Relaxed structures from a DFT study of Fe on Ga's site next to Mg on Ga's site in GaN (P63mc)

They can include metastable forms and reference structures, such as a clean host or a free molecule. Learned potentials proposed many of the starting structures, and made any amorphous part.

A periodic cell (FeGa148MgN150, net moment 4 μB), relaxed in HSE06:
300
Lattice="15.9242 0 0 -7.9621 13.7908 0 0 0 15.534" pbc="T T T"
Fe -0.001 1.843 0.002
Ga 6.374 1.841 0
Ga 9.549 1.841 0
Ga 3.21 1.856 0.01
Ga 12.713 1.856 0.01
Ga -1.622 4.607 0.005
Ga 1.621 4.607 0.005
Ga 4.784 4.601 0.001
Ga 7.961 4.599 0
Ga 11.139 4.601 0.001
Ga -3.185 7.356 0
Ga 3.184 7.356 0
Ga 6.369 7.356 0
Ga 9.554 7.356 0
Ga -4.776 10.112 0.001
Ga -1.592 10.111 -0.001
Ga 1.59 10.111 -0.001
Ga 4.775 10.112 0.001
Ga 7.961 10.111 0.003
Ga -6.369 12.861 0.014
Ga -3.181 12.871 0.003
Ga -0.001 12.87 -0.001
Ga 3.18 12.871 0.003
Ga 6.368 12.861 0.014
N -0.001 1.674 1.842
N -1.672 4.632 1.913
N 1.671 4.631 1.913
N -3.195 7.368 1.949
N -0.001 7.351 1.947
N 3.194 7.368 1.949
N 3.192 1.836 1.955
N 6.372 1.837 1.952
N 9.55 1.837 1.952
N 12.731 1.836 1.956
N 4.799 4.595 1.95
N 7.961 4.597 1.951
N 11.124 4.595 1.95
N 6.371 7.355 1.951
N 9.552 7.355 1.951
N -4.777 10.108 1.952
N -1.592 10.112 1.952
N 1.591 10.112 1.952
N 4.775 10.108 1.952
N 7.961 10.108 1.954
N -6.358 12.84 1.957
N 6.357 12.84 1.957
N -3.182 12.869 1.955
N -0.001 12.87 1.952
N 3.181 12.869 1.955
Mg -0.001 3.697 2.546
Ga 1.628 0.878 2.586
Ga 4.785 0.917 2.593
Ga 7.961 0.916 2.59
Ga 11.137 0.917 2.593
Ga 14.294 0.878 2.586
Ga 3.189 3.694 2.583
Ga 6.375 3.677 2.59
Ga 9.548 3.677 2.59
Ga 12.733 3.694 2.583
Ga -1.603 6.424 2.576
Ga 1.602 6.424 2.576
Ga 4.776 6.434 2.584
Ga 7.961 6.434 2.588
Ga 11.146 6.434 2.584
Ga -3.184 9.192 2.589
Ga -0.001 9.185 2.586
Ga 3.182 9.192 2.589
Ga 6.367 9.189 2.59
Ga 9.555 9.189 2.59
Ga -4.764 11.936 2.595
Ga -1.589 11.948 2.59
Ga 1.588 11.948 2.59
Ga 4.762 11.936 2.595
Ga 7.961 11.939 2.596
N 1.589 0.913 4.531
N 4.778 0.916 4.544
N 7.961 0.917 4.543
N 11.145 0.916 4.544
N 14.333 0.913 4.531
N 3.189 3.675 4.54
N 6.371 3.675 4.544
N 9.552 3.675 4.544
N 12.734 3.675 4.54
N -1.594 6.431 4.536
N 1.593 6.431 4.536
N 4.777 6.434 4.539
N 7.961 6.435 4.541
N 11.145 6.434 4.539
N -3.185 9.192 4.543
N -0.001 9.191 4.54
N 3.184 9.192 4.543
N 6.369 9.193 4.543
N 9.554 9.193 4.543
N -4.776 11.948 4.546
N -1.592 11.95 4.543
N 1.591 11.949 4.543
N 4.774 11.948 4.546
N 7.961 11.948 4.545
N -0.001 3.658 4.59
Ga -0.001 1.847 5.185
Ga 3.184 1.842 5.172
Ga 6.37 1.838 5.179
Ga 9.553 1.838 5.179
Ga 12.739 1.842 5.172
Ga -1.58 4.583 5.169
Ga 1.578 4.583 5.169
Ga 4.775 4.595 5.175
Ga 7.961 4.596 5.178
Ga 11.147 4.595 5.175
Ga -3.181 7.349 5.172
Ga -0.001 7.346 5.167
Ga 3.18 7.349 5.172
Ga 6.368 7.352 5.176
Ga 9.555 7.352 5.176
Ga -4.776 10.108 5.181
Ga -1.592 10.109 5.176
Ga 1.59 10.109 5.176
Ga 4.775 10.108 5.181
Ga 7.961 10.109 5.181
Ga -6.37 12.867 5.179
Ga -3.183 12.869 5.18
Ga -0.001 12.869 5.178
Ga 3.182 12.869 5.18
Ga 6.368 12.867 5.179
N -0.001 1.825 7.143
N 3.182 1.836 7.128
N 6.369 1.837 7.132
N 9.554 1.837 7.132
N 12.74 1.836 7.128
N -1.599 4.597 7.135
N 1.597 4.597 7.135
N 4.778 4.596 7.13
N 7.961 4.597 7.131
N 11.144 4.596 7.13
N -3.187 7.355 7.128
N -0.001 7.354 7.126
N 3.185 7.355 7.128
N 6.37 7.355 7.13
N 9.553 7.355 7.13
N -4.778 10.113 7.133
N -1.593 10.113 7.13
N 1.592 10.113 7.13
N 4.777 10.113 7.134
N 7.961 10.114 7.134
N -6.37 12.869 7.132
N -3.185 12.87 7.133
N -0.001 12.87 7.132
N 3.184 12.87 7.134
N 6.368 12.869 7.132
Ga 1.593 0.917 7.77
Ga 4.776 0.919 7.765
Ga 7.961 0.918 7.766
Ga 11.147 0.919 7.765
Ga 14.33 0.917 7.77
Ga -0.001 3.677 7.751
Ga 3.184 3.678 7.762
Ga 6.369 3.678 7.764
Ga 9.553 3.678 7.764
Ga 12.739 3.678 7.762
Ga -1.594 6.434 7.76
Ga 1.592 6.434 7.76
Ga 4.776 6.435 7.762
Ga 7.961 6.436 7.765
Ga 11.147 6.435 7.762
Ga -3.185 9.192 7.764
Ga -0.001 9.19 7.761
Ga 3.183 9.192 7.764
Ga 6.369 9.193 7.767
Ga 9.554 9.193 7.767
Ga -4.777 11.951 7.768
Ga -1.592 11.95 7.766
Ga 1.591 11.95 7.766
Ga 4.776 11.951 7.768
Ga 7.961 11.952 7.769
N 1.593 0.92 9.725
N 4.776 0.92 9.72
N 7.961 0.919 9.72
N 11.146 0.92 9.72
N 14.33 0.92 9.725
N -0.001 3.678 9.715
N 3.187 3.676 9.719
N 6.37 3.678 9.718
N 9.553 3.678 9.718
N 12.736 3.676 9.719
N -1.594 6.438 9.716
N 1.593 6.438 9.716
N 4.778 6.437 9.716
N 7.961 6.437 9.719
N 11.145 6.437 9.716
N -3.186 9.196 9.718
N -0.001 9.196 9.715
N 3.185 9.196 9.718
N 6.37 9.196 9.721
N 9.553 9.196 9.721
N -4.78 11.955 9.724
N -1.593 11.953 9.72
N 1.592 11.953 9.72
N 4.779 11.955 9.724
N 7.961 11.956 9.727
Ga -0.001 1.843 10.347
Ga -1.594 4.599 10.345
Ga 1.593 4.599 10.345
Ga -0.001 7.357 10.348
Ga 3.186 1.84 10.354
Ga 6.37 1.84 10.353
Ga 9.553 1.84 10.353
Ga 12.737 1.84 10.354
Ga 4.779 4.599 10.35
Ga 7.961 4.598 10.353
Ga 11.144 4.599 10.35
Ga -3.186 7.356 10.35
Ga 3.185 7.356 10.35
Ga 6.369 7.356 10.354
Ga 9.554 7.356 10.354
Ga -4.778 10.114 10.355
Ga -1.593 10.113 10.353
Ga 1.591 10.113 10.353
Ga 4.776 10.114 10.355
Ga 7.961 10.114 10.357
Ga -6.37 12.875 10.361
Ga -3.184 12.872 10.355
Ga -0.001 12.871 10.355
Ga 3.183 12.872 10.355
Ga 6.368 12.875 10.361
N -0.001 1.846 12.309
N 3.184 1.84 12.312
N 6.369 1.84 12.307
N 9.554 1.84 12.307
N 12.739 1.84 12.313
N -1.596 4.6 12.301
N 1.595 4.6 12.301
N 4.78 4.601 12.303
N 7.961 4.6 12.306
N 11.142 4.601 12.303
N -3.189 7.359 12.303
N -0.001 7.358 12.299
N 3.187 7.359 12.303
N 6.37 7.359 12.307
N 9.553 7.359 12.307
N -4.779 10.118 12.309
N -1.593 10.115 12.306
N 1.592 10.115 12.306
N 4.778 10.118 12.309
N 7.961 10.12 12.311
N -6.371 12.882 12.323
N -3.185 12.873 12.309
N -0.001 12.872 12.308
N 3.184 12.873 12.309
N 6.37 12.882 12.324
Ga 1.59 0.934 12.94
Ga 4.78 0.92 12.945
Ga 7.961 0.92 12.943
Ga 11.143 0.92 12.945
Ga 14.333 0.934 12.939
Ga -0.001 3.692 12.927
Ga 3.19 3.683 12.937
Ga 6.37 3.68 12.942
Ga 9.552 3.68 12.942
Ga 12.733 3.683 12.937
Ga -1.594 6.442 12.935
Ga 1.592 6.442 12.935
Ga 4.777 6.439 12.942
Ga 7.961 6.438 12.943
Ga 11.145 6.439 12.942
Ga -3.185 9.196 12.942
Ga -0.001 9.194 12.942
Ga 3.184 9.196 12.942
Ga 6.369 9.196 12.944
Ga 9.554 9.196 12.944
Ga -4.775 11.955 12.946
Ga -1.592 11.952 12.944
Ga 1.591 11.952 12.944
Ga 4.774 11.955 12.946
Ga 7.961 11.955 12.95
N 1.593 0.939 14.929
N 4.781 0.918 14.898
N 7.961 0.918 14.896
N 11.142 0.918 14.898
N 14.33 0.939 14.93
N -0.001 3.661 14.888
N 3.199 3.677 14.882
N 6.372 3.677 14.894
N 9.55 3.677 14.894
N 12.724 3.677 14.882
N -1.593 6.44 14.881
N 1.592 6.44 14.881
N 4.778 6.438 14.894
N 7.961 6.438 14.896
N 11.145 6.438 14.894
N -3.186 9.197 14.894
N -0.001 9.193 14.894
N 3.184 9.197 14.894
N 6.369 9.198 14.897
N 9.554 9.198 14.897
N -4.778 11.957 14.899
N -1.593 11.951 14.897
N 1.592 11.951 14.897
N 4.777 11.957 14.899
N 7.961 11.959 14.904
Ga -0.001 7.351 15.531

A periodic cell (FeGa148MgN150, charge -1, net moment 5 μB), relaxed in HSE06:
300
Lattice="15.9242 0 0 -7.9621 13.7908 0 0 0 15.534" pbc="T T T"
Fe -0.008 1.843 0.004
Ga 3.201 1.843 0.014
Ga 6.369 1.836 0.003
Ga 9.552 1.838 0.001
Ga 12.736 1.836 0.003
Ga -1.593 4.601 0.003
Ga 1.595 4.597 0.001
Ga 4.774 4.596 0.002
Ga 7.96 4.596 0.001
Ga 11.147 4.596 0.001
Ga -3.186 7.357 0.001
Ga 0 7.354 0
Ga 3.186 7.355 0.001
Ga 6.369 7.355 0.001
Ga 9.553 7.356 0.001
Ga -4.776 10.114 0.003
Ga -1.594 10.114 0
Ga 1.592 10.113 -0.001
Ga 4.777 10.112 0.001
Ga 7.961 10.115 0.002
Ga -6.366 12.855 0.014
Ga -3.188 12.873 -0.001
Ga -0.001 12.871 0
Ga 3.185 12.871 0
Ga 6.37 12.868 0.001
N -0.087 1.888 1.919
N 3.264 1.884 1.923
N -6.37 12.779 1.923
N 6.391 1.839 1.953
N 9.553 1.839 1.953
N 12.715 1.839 1.953
N -1.605 4.617 1.953
N 1.593 4.601 1.952
N 4.788 4.616 1.952
N 7.964 4.598 1.953
N 11.144 4.598 1.953
N -3.186 7.355 1.953
N 0 7.358 1.953
N 3.184 7.358 1.954
N 6.369 7.355 1.953
N 9.554 7.352 1.953
N -4.767 10.094 1.953
N -1.59 10.112 1.953
N 1.592 10.113 1.953
N 4.774 10.111 1.954
N 7.95 10.094 1.952
N -3.183 12.87 1.951
N 0.001 12.869 1.953
N 3.182 12.869 1.953
N 6.366 12.868 1.952
Mg 1.593 0.919 2.565
Ga 4.774 0.932 2.579
Ga 7.965 0.918 2.59
Ga 11.141 0.918 2.59
Ga 14.328 0.929 2.58
Ga -0.011 3.675 2.58
Ga 3.195 3.668 2.579
Ga 6.367 3.676 2.584
Ga 9.553 3.677 2.587
Ga 12.74 3.677 2.585
Ga -1.595 6.441 2.59
Ga 1.592 6.431 2.587
Ga 4.778 6.439 2.589
Ga 7.961 6.436 2.587
Ga 11.146 6.436 2.587
Ga -3.183 9.191 2.59
Ga 0 9.194 2.588
Ga 3.184 9.194 2.589
Ga 6.367 9.19 2.589
Ga 9.554 9.196 2.584
Ga -4.791 11.947 2.579
Ga 7.975 11.947 2.579
Ga -1.598 11.955 2.586
Ga 1.591 11.951 2.588
Ga 4.78 11.953 2.587
N 4.781 0.92 4.542
N 7.964 0.918 4.544
N 11.143 0.918 4.544
N 14.325 0.919 4.543
N -0.004 3.683 4.543
N 3.187 3.681 4.542
N 6.37 3.678 4.541
N 9.554 3.677 4.542
N 12.737 3.678 4.541
N -1.594 6.439 4.544
N 1.592 6.437 4.542
N 4.777 6.438 4.544
N 7.961 6.436 4.542
N 11.146 6.436 4.542
N -3.184 9.192 4.544
N 0 9.194 4.543
N 3.183 9.194 4.543
N 6.367 9.192 4.544
N 9.554 9.192 4.541
N -4.776 11.948 4.542
N 7.96 11.948 4.542
N -1.592 11.951 4.542
N 1.592 11.951 4.543
N 4.775 11.951 4.542
N 1.591 0.92 4.617
Ga 0.012 1.831 5.172
Ga 3.17 1.831 5.174
Ga 6.365 1.837 5.174
Ga 9.553 1.838 5.178
Ga 12.741 1.837 5.175
Ga -1.591 4.595 5.175
Ga 1.592 4.591 5.171
Ga 4.773 4.594 5.174
Ga 7.96 4.596 5.175
Ga 11.147 4.596 5.175
Ga -3.186 7.356 5.178
Ga 0 7.354 5.176
Ga 3.184 7.354 5.176
Ga 6.369 7.355 5.177
Ga 9.554 7.356 5.175
Ga -4.779 10.117 5.174
Ga -1.594 10.114 5.176
Ga 1.592 10.113 5.177
Ga 4.777 10.114 5.176
Ga 7.962 10.117 5.174
Ga -6.371 12.887 5.174
Ga -3.191 12.874 5.17
Ga -0.002 12.871 5.176
Ga 3.185 12.871 5.176
Ga 6.374 12.873 5.171
N -0.01 1.844 7.141
N 3.193 1.844 7.141
N 6.372 1.839 7.13
N 9.554 1.839 7.132
N 12.735 1.839 7.131
N -1.595 4.599 7.131
N 1.592 4.598 7.13
N 4.779 4.599 7.13
N 7.962 4.597 7.13
N 11.145 4.597 7.13
N -3.186 7.355 7.132
N -0.001 7.356 7.131
N 3.184 7.356 7.131
N 6.37 7.355 7.132
N 9.554 7.354 7.13
N -4.777 10.11 7.13
N -1.592 10.113 7.131
N 1.592 10.113 7.131
N 4.776 10.112 7.131
N 7.96 10.11 7.13
N -6.37 12.861 7.142
N -3.185 12.871 7.13
N 0 12.871 7.131
N 3.183 12.871 7.131
N 6.368 12.871 7.13
Ga 1.591 0.919 7.748
Ga 4.776 0.92 7.764
Ga 7.961 0.919 7.765
Ga 11.146 0.919 7.765
Ga 14.331 0.92 7.765
Ga -0.002 3.676 7.765
Ga 3.185 3.677 7.764
Ga 6.368 3.677 7.764
Ga 9.554 3.678 7.765
Ga 12.739 3.677 7.764
Ga -1.593 6.435 7.765
Ga 1.592 6.434 7.763
Ga 4.777 6.435 7.765
Ga 7.962 6.435 7.765
Ga 11.146 6.435 7.765
Ga -3.186 9.194 7.765
Ga -0.001 9.194 7.766
Ga 3.184 9.193 7.766
Ga 6.369 9.194 7.765
Ga 9.554 9.194 7.763
Ga -4.779 11.951 7.764
Ga -1.595 11.953 7.763
Ga 1.592 11.952 7.766
Ga 4.778 11.953 7.763
Ga 7.963 11.951 7.764
N 1.592 0.919 9.712
N 4.779 0.918 9.719
N 7.962 0.919 9.718
N 11.145 0.919 9.719
N 14.329 0.919 9.72
N -0.001 3.68 9.72
N 3.185 3.68 9.719
N 6.37 3.678 9.718
N 9.554 3.678 9.719
N 12.737 3.678 9.717
N -1.593 6.437 9.719
N 1.592 6.437 9.717
N 4.777 6.436 9.719
N 7.962 6.435 9.719
N 11.146 6.435 9.719
N -3.185 9.193 9.718
N 0 9.194 9.72
N 3.184 9.194 9.719
N 6.368 9.193 9.719
N 9.554 9.192 9.718
N -4.776 11.95 9.719
N 7.96 11.95 9.719
N -1.591 11.951 9.717
N 1.592 11.951 9.72
N 4.775 11.951 9.717
Ga 3.182 1.837 10.35
Ga -6.37 12.874 10.35
Ga 0.002 1.837 10.352
Ga 6.369 1.839 10.354
Ga 9.554 1.838 10.355
Ga 12.739 1.839 10.353
Ga -1.593 4.597 10.353
Ga 1.592 4.597 10.352
Ga 4.777 4.596 10.354
Ga 7.961 4.596 10.355
Ga 11.147 4.597 10.356
Ga -3.185 7.355 10.355
Ga 0 7.354 10.355
Ga 3.184 7.354 10.355
Ga 6.369 7.355 10.355
Ga 9.554 7.355 10.355
Ga -4.778 10.113 10.354
Ga -1.593 10.113 10.355
Ga 1.592 10.113 10.355
Ga 4.777 10.113 10.355
Ga 7.962 10.113 10.354
Ga -3.185 12.871 10.353
Ga -0.001 12.871 10.355
Ga 3.185 12.871 10.355
Ga 6.369 12.87 10.352
N 0.001 1.838 12.307
N 3.186 1.839 12.302
N 6.372 1.84 12.305
N 9.554 1.839 12.307
N 12.736 1.841 12.304
N -1.596 4.598 12.304
N 1.593 4.6 12.302
N 4.779 4.598 12.305
N 7.962 4.597 12.308
N 11.146 4.597 12.308
N -3.186 7.355 12.307
N 0 7.355 12.308
N 3.184 7.355 12.307
N 6.369 7.355 12.307
N 9.554 7.354 12.308
N -4.778 10.11 12.305
N -1.593 10.113 12.307
N 1.592 10.113 12.308
N 4.776 10.112 12.307
N 7.962 10.11 12.305
N -6.37 12.87 12.302
N -3.183 12.87 12.303
N 0 12.871 12.307
N 3.184 12.871 12.308
N 6.367 12.868 12.302
Ga 4.777 0.919 12.942
Ga 7.961 0.919 12.945
Ga 11.147 0.92 12.945
Ga 14.329 0.917 12.94
Ga 0 3.68 12.94
Ga 3.184 3.677 12.941
Ga 6.368 3.677 12.946
Ga 9.554 3.677 12.945
Ga 12.74 3.677 12.946
Ga -1.593 6.435 12.945
Ga 1.592 6.434 12.946
Ga 4.777 6.435 12.945
Ga 7.961 6.436 12.945
Ga 11.146 6.436 12.945
Ga -3.186 9.194 12.945
Ga -0.001 9.193 12.945
Ga 3.185 9.193 12.945
Ga 6.37 9.194 12.945
Ga 9.554 9.195 12.946
Ga -4.777 11.952 12.942
Ga -1.594 11.952 12.945
Ga 1.592 11.952 12.945
Ga 4.778 11.952 12.946
Ga 7.962 11.952 12.941
Ga 1.596 0.916 12.955
N 1.616 0.905 14.899
N 4.791 0.915 14.885
N 7.964 0.918 14.895
N 11.139 0.919 14.896
N 14.304 0.904 14.882
N -0.002 3.708 14.882
N 3.186 3.685 14.885
N 6.37 3.678 14.897
N 9.553 3.678 14.898
N 12.738 3.678 14.897
N -1.596 6.442 14.896
N 1.595 6.442 14.897
N 4.778 6.438 14.896
N 7.962 6.435 14.897
N 11.146 6.436 14.898
N -3.183 9.192 14.895
N 0 9.194 14.897
N 3.184 9.194 14.897
N 6.368 9.192 14.896
N 9.554 9.193 14.897
N -4.768 11.942 14.885
N 4.772 11.946 14.897
N 7.955 11.946 14.885
N -1.59 11.95 14.897
N 1.592 11.951 14.897

A periodic cell (FeGa148MgN150, net moment 4 μB), relaxed in DD-r2SCAN (18.4% exact exchange):
300
Lattice="15.8551 0 0 -7.9275 13.7309 0 0 0 15.4707" pbc="T T T"
Ga 3.195 1.848 0.009
Ga 6.347 1.833 0
Ga 9.507 1.833 0
Ga 12.658 1.848 0.009
Ga -1.615 4.59 0.004
Ga 1.613 4.59 0.004
Ga 4.763 4.581 0.001
Ga 7.927 4.579 0
Ga 11.091 4.581 0.001
Ga -3.171 7.325 0
Ga 3.17 7.325 0
Ga 6.341 7.324 0
Ga 9.512 7.324 0
Ga -4.755 10.067 0.001
Ga -1.585 10.068 0
Ga 1.583 10.068 0
Ga 4.754 10.067 0.001
Ga 7.927 10.066 0.003
Ga -6.34 12.803 0.013
Ga -3.168 12.815 0.003
Ga -0.001 12.815 0
Ga 3.166 12.815 0.003
Ga 6.339 12.803 0.013
N -0.001 1.673 1.846
N 3.178 1.828 1.947
N 6.345 1.829 1.944
N 9.509 1.829 1.944
N 12.676 1.828 1.947
N -1.667 4.614 1.905
N 1.666 4.614 1.905
N 4.778 4.576 1.942
N 7.927 4.577 1.943
N 11.075 4.576 1.942
N -3.182 7.337 1.941
N -0.001 7.321 1.939
N 3.18 7.337 1.941
N 6.344 7.323 1.943
N 9.51 7.323 1.943
N -4.756 10.065 1.944
N -1.585 10.069 1.944
N 1.584 10.069 1.944
N 4.755 10.065 1.944
N 7.927 10.064 1.946
N -6.331 12.785 1.948
N -3.169 12.813 1.947
N -0.001 12.814 1.944
N 3.167 12.813 1.947
N 6.33 12.785 1.948
Mg -0.001 3.687 2.536
Ga 1.623 0.874 2.577
Ga 4.765 0.914 2.582
Ga 7.927 0.913 2.58
Ga 11.089 0.914 2.582
Ga 14.231 0.874 2.577
Ga 3.176 3.678 2.573
Ga 6.348 3.661 2.58
Ga 9.506 3.661 2.58
Ga 12.678 3.678 2.573
Ga -1.597 6.399 2.566
Ga 1.595 6.399 2.566
Ga 4.756 6.406 2.574
Ga 7.927 6.406 2.577
Ga 11.098 6.406 2.574
Ga -0.001 9.146 2.576
Ga 6.34 9.15 2.579
Ga 9.514 9.15 2.579
Ga -3.17 9.153 2.579
Ga 3.169 9.153 2.579
Ga -4.743 11.885 2.585
Ga -1.583 11.896 2.58
Ga 1.581 11.896 2.58
Ga 4.742 11.885 2.585
Ga 7.927 11.888 2.585
N 1.583 0.909 4.514
N 4.757 0.912 4.525
N 7.927 0.913 4.524
N 11.097 0.912 4.525
N 14.271 0.909 4.514
N 3.175 3.659 4.522
N 6.344 3.659 4.525
N 9.51 3.659 4.525
N 12.678 3.659 4.522
N -1.588 6.404 4.518
N 1.586 6.404 4.518
N 4.757 6.406 4.52
N 7.927 6.407 4.522
N 11.097 6.406 4.52
N -3.172 9.153 4.524
N -0.001 9.151 4.521
N 3.17 9.153 4.524
N 6.341 9.153 4.524
N 9.513 9.153 4.524
N -4.755 11.896 4.527
N -1.586 11.898 4.524
N 1.584 11.898 4.524
N 4.754 11.896 4.527
N 7.927 11.897 4.526
N -0.001 3.642 4.572
Ga -1.573 4.564 5.148
Ga 1.572 4.564 5.148
Ga -0.001 7.315 5.147
Ga -0.001 1.839 5.164
Ga 3.171 1.834 5.152
Ga 6.342 1.83 5.158
Ga 9.512 1.83 5.158
Ga 12.683 1.834 5.152
Ga 4.755 4.576 5.154
Ga 7.927 4.576 5.157
Ga 11.099 4.576 5.154
Ga -3.168 7.317 5.152
Ga 3.167 7.317 5.152
Ga 6.34 7.32 5.155
Ga 9.513 7.32 5.155
Ga -4.755 10.065 5.16
Ga -1.585 10.065 5.155
Ga 1.583 10.065 5.155
Ga 4.754 10.065 5.16
Ga 7.927 10.065 5.16
Ga -6.342 12.81 5.159
Ga -3.17 12.813 5.16
Ga -0.001 12.813 5.158
Ga 3.168 12.813 5.16
Ga 6.341 12.81 5.159
N -0.001 1.817 7.114
N 3.169 1.828 7.099
N 6.341 1.83 7.103
N 9.512 1.83 7.103
N 12.685 1.828 7.099
N -1.592 4.577 7.105
N 1.59 4.577 7.105
N 4.758 4.576 7.101
N 7.927 4.577 7.102
N 11.096 4.576 7.101
N -3.173 7.324 7.099
N -0.001 7.322 7.097
N 3.171 7.324 7.099
N 6.342 7.324 7.101
N 9.512 7.324 7.101
N -4.758 10.069 7.104
N -1.586 10.069 7.101
N 1.585 10.069 7.101
N 4.756 10.069 7.104
N 7.927 10.07 7.105
N -6.342 12.814 7.104
N -3.172 12.814 7.104
N -0.001 12.815 7.102
N 3.17 12.814 7.104
N 6.341 12.814 7.104
Ga 1.586 0.913 7.739
Ga 4.755 0.915 7.734
Ga 7.927 0.914 7.735
Ga 11.099 0.915 7.734
Ga 14.268 0.913 7.739
Ga -0.001 3.661 7.721
Ga 3.17 3.662 7.731
Ga 6.342 3.662 7.733
Ga 9.512 3.662 7.733
Ga 12.683 3.662 7.731
Ga -1.587 6.406 7.729
Ga 1.585 6.406 7.729
Ga 4.755 6.407 7.731
Ga 7.927 6.408 7.734
Ga 11.098 6.407 7.731
Ga -3.171 9.152 7.733
Ga -0.001 9.151 7.73
Ga 3.169 9.152 7.733
Ga 6.341 9.153 7.736
Ga 9.513 9.153 7.736
Ga -4.757 11.899 7.737
Ga -1.586 11.898 7.735
Ga 1.584 11.898 7.735
Ga 4.755 11.899 7.737
Ga 7.927 11.9 7.738
N 1.586 0.916 9.686
N 4.756 0.916 9.68
N 7.927 0.915 9.68
N 11.098 0.916 9.68
N 14.268 0.916 9.686
N -0.001 3.662 9.675
N 3.173 3.66 9.68
N 6.342 3.662 9.678
N 9.511 3.662 9.678
N 12.681 3.66 9.68
N -1.587 6.41 9.676
N 1.586 6.41 9.676
N 4.757 6.409 9.677
N 7.927 6.409 9.679
N 11.097 6.409 9.677
N -3.172 9.156 9.678
N -0.001 9.156 9.676
N 3.171 9.156 9.678
N 6.342 9.156 9.681
N 9.512 9.156 9.681
N -4.759 11.903 9.684
N -1.586 11.901 9.68
N 1.585 11.901 9.68
N 4.758 11.903 9.684
N 7.927 11.904 9.687
Ga -0.001 1.835 10.307
Ga 3.172 1.832 10.312
Ga 6.342 1.832 10.312
Ga 9.512 1.832 10.312
Ga 12.681 1.832 10.312
Ga -1.587 4.579 10.303
Ga 1.586 4.579 10.303
Ga 4.758 4.579 10.309
Ga 7.927 4.578 10.311
Ga 11.096 4.579 10.309
Ga -3.173 7.325 10.308
Ga -0.001 7.325 10.306
Ga 3.171 7.325 10.308
Ga 6.342 7.324 10.312
Ga 9.512 7.324 10.312
Ga -4.757 10.07 10.313
Ga -1.586 10.069 10.311
Ga 1.584 10.069 10.311
Ga 4.756 10.07 10.313
Ga 7.927 10.07 10.315
Ga -6.342 12.818 10.319
Ga -3.171 12.816 10.313
Ga -0.001 12.816 10.313
Ga 3.169 12.816 10.313
Ga 6.341 12.818 10.319
N -0.001 7.327 12.249
N -0.001 1.838 12.261
N 3.17 1.831 12.262
N 6.341 1.832 12.257
N 9.512 1.832 12.257
N 12.684 1.831 12.262
N -1.589 4.58 12.251
N 1.588 4.58 12.251
N 4.759 4.581 12.253
N 7.927 4.58 12.256
N 11.094 4.581 12.253
N -3.175 7.327 12.252
N 3.174 7.327 12.252
N 6.342 7.327 12.257
N 9.511 7.327 12.257
N -4.759 10.074 12.258
N -1.586 10.071 12.256
N 1.585 10.071 12.256
N 4.757 10.074 12.258
N 7.927 10.075 12.261
N -6.343 12.825 12.272
N -3.171 12.817 12.259
N -0.001 12.816 12.258
N 3.17 12.817 12.259
N 6.342 12.825 12.272
Ga 1.584 0.928 12.887
Ga 4.759 0.916 12.892
Ga 7.927 0.916 12.89
Ga 11.094 0.916 12.892
Ga 14.269 0.928 12.887
Ga -0.001 3.677 12.876
Ga 3.176 3.667 12.885
Ga 6.343 3.664 12.89
Ga 9.511 3.664 12.89
Ga 12.678 3.667 12.885
Ga -1.587 6.415 12.882
Ga 1.585 6.415 12.882
Ga 4.756 6.411 12.89
Ga 7.927 6.41 12.891
Ga 11.097 6.411 12.89
Ga -3.172 9.156 12.889
Ga -0.001 9.154 12.89
Ga 3.17 9.156 12.889
Ga 6.341 9.156 12.892
Ga 9.513 9.156 12.892
Ga -4.754 11.902 12.893
Ga -1.585 11.9 12.891
Ga 1.584 11.9 12.891
Ga 4.753 11.902 12.893
Ga 7.927 11.902 12.898
N 4.76 0.914 14.837
N 7.927 0.914 14.835
N 11.093 0.914 14.837
N -0.001 3.655 14.829
N 3.184 3.661 14.822
N 6.345 3.661 14.833
N 9.509 3.661 14.833
N 12.67 3.661 14.822
N -1.587 6.415 14.82
N 1.585 6.415 14.82
N 4.757 6.41 14.834
N 7.927 6.41 14.835
N 11.097 6.41 14.834
N -3.172 9.157 14.833
N -0.001 9.155 14.833
N 3.171 9.157 14.833
N 6.341 9.157 14.837
N 9.512 9.157 14.837
N -4.757 11.904 14.838
N -1.586 11.9 14.836
N 1.585 11.9 14.836
N 4.755 11.904 14.838
N 7.927 11.906 14.843
N 1.589 0.929 14.866
N 14.264 0.929 14.866
Fe -0.001 1.836 15.468
Ga -0.001 7.321 15.468
